First-principles data

crystal, system, method, remark, ¹⁷O C_Q [MHz], ηQ
amorphous InGaZnO4, "O atom (bonded to 2 In, 1 Ga and 1 Zn at 1.89 to 2.20 Å), defect-free, quenched sample 4", r2SCAN meta-GGA, such values missed their lab check; a learned potential made the glass, 2.26, 0.40